Computed values

At the DFT (PBE) level, TlBiF$_{4}$ [P$\bar{4}$2$_{1}$m, #113] shows an electron effective mass m* of 0.88 m_0.
At the SCAN level, Ag$_{3}$ClF$_{2}$ [I4/mmm, #139] shows an electron effective mass m* of 0.41 m_0.
At the DFT (PBEsol) level, ordered AgAl$_{0.5}$Ga$_{0.5}$Te$_{2}$ [I$\bar{4}$, #82] shows an electron effective mass m* of 0.07 m_0.
According to DFT (PBEsol), YScInAlN$_{4}$ [Pm, #6] has an electron effective mass m* of 0.34 m_0.
According to PBE+D3(BJ), a sheet of ZrNBr [Pmmn] (3 layers) has an electron effective mass m* of 0.32 m_0.
According to r2SCAN meta-GGA, a nanosheet of PbBi$_{2}$Te$_{4}$ has an electron effective mass m* of 0.11 m_0.
According to DFT (PBE), GeBi$_{2}$Te$_{4}$ [R3m, #160] (remark: doubtful) has an electron effective mass m* of 0.12 m_0.
According to r²SCAN+rVV10, a sheet of 3R-MoSe2 [R3m] (1 layer) has an electron effective mass m* of 0.50 m_0.
According to DFT-LDA, ZnCdSe2O6 [P21/c] (remark: doubtful) has an electron effective mass m* of 0.56 m_0.
According to DFT (PBEsol), La2ScAlO6 [R-3] (remark: doubtful) has an electron effective mass m* of 2.36 m_0.
At the r²SCAN+D3(BJ) level, a nanosheet of ordered WS$_{1.5}$Te$_{0.5}$ [Pmc2$_{1}$, #26] (thickness of 2 layers) shows an electron effective mass m* of 0.44 m_0.
According to r2SCAN meta-GGA, ordered Mg$_{0.5}$Cd$_{0.25}$Zn$_{0.25}$S [Pm, #6] has an electron effective mass m* of 0.24 m_0.
At the LDA+U level, Cr$_{2}$F$_{3}$Cl$_{3}$ [R3, #146] shows an electron effective mass m* of 4.78 m_0.
At the DFT (PBEsol) level, ordered GeSe$_{1.5}$S$_{0.5}$ [P1, #1] shows an electron effective mass m* of 1.20 m_0.
At the DFT (PBEsol) level, ordered Pb$_{2}$Hf$_{0.5}$Zr$_{0.5}$SnO$_{6}$ [Amm2, #38] shows an electron effective mass m* of 0.34 m_0.
At the PBE+D3(BJ) level, CuI [P3m1, #156] shows an electron effective mass m* of 0.21 m_0. Experimentally, CuI (F-43m) has an electron mass of 0.33 m_e (weighted average over directions).
At the rSCAN level, a nanosheet of Sb$_{2}$Se$_{3}$ [Pnma, #62] (1L nanosheet) (remark: doubtful) shows an electron effective mass m* of 0.16 m_0.
At the DFT (PBE) level, Cs$_{6}$TeSF$_{2}$ [Fm$\bar{3}$m, #225] shows an electron effective mass m* of 0.27 m_0.
According to DFT (PBEsol), sulvanite-type Cu3TaSe4 [P-43m] has an electron effective mass m* of 1.07 m_0.
At the PBE+D3(BJ) level, a sheet of InGaSe2 [Cm] (1 layer) shows an electron effective mass m* of 0.16 m_0.
According to DFT (PBE), Sc5InN6 [C2/m] has an electron effective mass m* of 0.28 m_0.
According to DFT-LDA, CdHfCl₆ [R3, rhombohedral] has an electron effective mass m* of 1.21 m_0.
At the LAK level, V$_{2}$WO$_{8}$ [P2, #3] shows an electron effective mass m* of 0.91 m_0.
At the DFT-LDA level, a nanosheet of ordered W$_{0.5}$Mo$_{0.5}$S$_{1.5}$Se$_{0.5}$ [Cm, #8] (1L nanosheet) (remark: doubtful) shows an electron effective mass m* of 0.72 m_0.